First-principles data

MACE-MPA-0 (machine-learned potential) gives Ba4Ga4Al3Si [I-42m] a cell volume per atom of 28.2 Å³ per atom.